Computed values

| formula | symmetry | theory | wavelength (dip in reflectance) [nm] | reflectance (dip in reflectance) [%] |
|---|---|---|---|---|
| YMgCuGa | F-43m | r²SCAN | 560 | 44 |
| Ti2V2In | I4/mmm | r²SCAN | 390 | 51 |
| tetragonal LaZn2Al2 | #139 | r²SCAN | 620 | 55 |
| hexagonal Ti2ZnC | #194 | r²SCAN | 520 | 35 |
| BaOsO3 | Pm-3m | r²SCAN | 500 | 8 |
| monoclinic Mg8NiRh2 | #12 | r²SCAN | 520 | 55 |
| tetragonal La5Cu2Ga3Al15 | #107 | r²SCAN | 520 | 57 |
| tetragonal CaRuSb | #129 | r²SCAN | 620 | 37 |
| orthorhombic Mg2Pd3Si | #65 | r²SCAN | 460 | 34 |
| monoclinic Th4GeAsSe2 | #10 | r2SCAN+rVV10 | 580 | 25 |
| rhombohedral Zr2IrZn16 | #160 | r²SCAN | 480 | 48 |
| tetragonal K3Ag2Cl6 | #139 | r2SCAN+rVV10 | 440 | 3 |
| hexagonal RhPtZn4Si2 | #187 | r²SCAN | 660 | 44 |
| tetragonal Ba2Pd4ZnAs3 | #115 | r²SCAN | 410 | 29 |
| Mo2Be3B2 | C2/m | r²SCAN | 400 | 45 |
| tetragonal TaNbAl2 | #123 | r²SCAN | 420 | 44 |